Au₂CdBr₄ [I-42m] by r2SCAN+rVV10 -> E_hull 232 meV/atom, atomization energy per atom 2.41 eV atom⁻¹, crystal density 6.65 g/cm³, formation enthalpy with spin-orbit coupling -0.256 eV atom⁻¹